DFT results

Q: What does PBE give for a sheet of BiSbS3 (-1.6% biaxial strain in its plane) (remark: doubtful)?
A: The electron affinity χ is 5.1 eV.